With r2SCAN+rVV10, we obtain for Sb_3 on graphene (putative global minimum, unreacted with the surface) (remark: this method missed its lab check) a per-atom dissociation energy of the supported cluster into isolated adatoms of 1.72 eV, a dissociation energy for loss of one atom as an isolated adatom of 2.35 eV and an energy released per atom on forming the adsorbed cluster from free gas-phase atoms (positive if exothermic) of 1.89 eV. Calculations on an antipolar Pbca ZrO2 (011) slab in vacuum (3 cation layers) (orientation given in the axes of a 10.1 × 5.3 × 5.1 Å cell, both faces clean) with LDA on r2SCAN+rVV10 geometries (remark: not checked against measurements; the film left that phase as it relaxed, and what it became depends on the search) yield a surface excess energy per unit area relative to the parent crystal, averaged over both sides of 1.667 J/m², a relative energy with the bulk monoclinic (P21/c) phase set to zero of 1304.5 meV per cation and a magnitude of the vacuum-level offset between the two faces of 0.01 eV. With DD-r2SCAN + one-dimensional multiphonon theory with HSE06 coupling, we obtain for the H_i–Zr_Hf center in monoclinic hafnium oxide (overall spin moment 1 μB when the defect charge is 0, 0 μB when it is -1, metastable arrangement when it is -1) (remark: one charge is never the lowest (negative U); a lower electronic state was found; near or past the s-wave limit, so it only shows fast capture; such values missed their lab check badly, and real capture can be far faster) a σn (direct multiphonon, 300 K, q = 0) of 3.7e-14 cm². Calculations on the Vac_O–Vac_O center in zincite (zinc oxide) (total spin moment of 1 μB in the +3 charge state and 0 μB in the +2 charge state) with HSE06 (remark: one charge is never the lowest (negative U); the pair isn't bound at some charges; such energies were too low in their lab check) yield a vertical emission energy for radiative capture of an electron by the defect in charge state +3 of 1.07 eV and a vertical photoionization energy for hole emission from charge state +3 of 1.48 eV. With optB88-vdW//r2SCAN+rVV10, we obtain for the reaction [C2H3O2]* + Ru(EtCp)2 → EtCp* + [C2H3O2]Ru(EtCp) (Ru(EtCp)2 = bis(ethylcyclopentadienyl)ruthenium) at a full inhibitor layer of acetic acid (bound by AcOH + OH* → C2H3O2* + H2O; 3.4 per nm²), less one molecule per cell, on amorphous WO3, OH coverage 4.1 nm⁻² (native WOx model) (A = 1.46 nm² per cell) (remark: not checked against measurements; a higher saddle may lie on the way; an inhibitor lifts off the surface, over an unknown barrier; from a constrained structure, not a true saddle; may be too low, as electrons probably enter the slab's coarsely sampled conduction band; one patch of a glass that a learned potential made) an apparent barrier (transition state vs. separated reactants) of 1.08 eV. Calculations on the reaction Zr* + 4 F* + 3 Hhfac(g) → Zr vacancy + ZrF(hfac)3(g) + 3 HF(g) at a top Zr atom (originally bonded to already come out onto the surface, 6.4 Å from its site, and has 6 F) on fluorinated m-ZrO2(-111), F areal density 18.0 × 10¹⁴ cm⁻² (reconstructed surface, 1.33 nm² cell) with r2SCAN+rVV10 (remark: this method missed its lab check on which materials etch; the surface has many rebuilt forms, and lower ones may exist; the surface is metastable, as it has a lower form) yield a net reaction energy per atom removed of 2.02 eV. With r2SCAN with HSE06 band edges + a polaron self-interaction correction, we obtain for the Li_Zn defect in ZnInGaO4 (indium gallium zinc oxide) (R3m, no. 160) (under the most favourable growth conditions for the dopant, Δμ_Li = -2.91 eV and Δμ_Zn = -2.18 eV relative to the elemental phases) (remark: not checked against measurements) a formation energy in the 0 charge state with the Fermi level at the valence band maximum of 2.18 eV. With rev-vdW-DF2, we obtain for c-C(CH2CH3)(O)CCCCH/Ru(10-15) an adsorbate net charge from Bader charge analysis of -1.57 e, a ΔΦ (after minus before adsorption) at one adsorbate per 1.35 nm² of -0.25 eV and a harmonic ν_max of the adsorbate of 3040 1/cm.